MnMoGe2 (P21) (+2% biaxial strain in the (001) plane) was studied in DFT-LDA, where its density of states N(E) averaged over approximately E_F ± 0.2 eV equals 0.689 states/eV per atom, its spin polarization near the Fermi level equals 1.88 % and its highest spin moment of any atom equals 2.375 μ_B.

NaSb (P4/mmm) was studied in PW91, where its density of states N(E) averaged over approximately E_F ± 0.2 eV equals 0.306 states/eV per atom and its Fermi-surface average of v_F equals 11.68 10⁵ m/s.

CuGeO2 (P4/nmm) was studied in vdW-DF-cx, where its density of states N(E) averaged over approximately E_F ± 0.2 eV equals 0.337 states/eV per atom.

WMoGe2Si2 (P4mm) (-0.5% uniaxial strain along [110]) was studied in DFT (PBE), where its density of states N(E) averaged over approximately E_F ± 0.2 eV equals 0.162 states/eV per atom, its strain energy per atom equals 0.461 meV/atom and its stress along the uniaxial loading direction (positive for tension) equals -1.969 GPa.

Within DFT (PBEsol), HfZrNi2Si4 (Pm) (+1.5% biaxial strain in the (001) plane) is found to have a density of states N(E) averaged over approximately E_F ± 0.2 eV of 0.310 states/eV per atom, a strain energy per atom of 4.497 meV/atom and an average of the two in-plane principal stresses (tension taken as positive) of 3.404 GPa.

Ni3Ru (R-3m) was studied in DFT (PBEsol), where its density of states N(E) averaged over approximately E_F ± 0.2 eV equals 1.726 states/eV per atom, its Fermi-surface average of v_F equals 2.318 10⁵ m/s, its spin polarization near the Fermi level equals -34.22 % and its highest spin moment of any atom equals 0.515 μ_B.

AuNiPdSn (P3m1) (-1.2% biaxial strain in the (11-20) plane) was studied in DFT (PBEsol), where its density of states N(E) averaged over approximately E_F ± 0.2 eV equals 0.505 states/eV per atom, its Fermi-surface average of v_F equals 4.792 10⁵ m/s, its strain energy per atom equals 1.472 meV/atom and its average of the two in-plane principal stresses (tension taken as positive) equals -1.150 GPa.

Within DFT (PBEsol), Pb2SbVO6 (Pmm2) (+1% uniaxial strain along [010], other dimensions held) is found to have a density of states N(E) averaged over approximately E_F ± 0.2 eV of 0.302 states/eV per atom, a spin polarization near the Fermi level of 80.53 %, a highest spin moment of any atom of 1.124 μ_B, a strain energy per atom of 0.704 meV/atom and a stress along the uniaxial loading direction (positive for tension) of 2.079 GPa.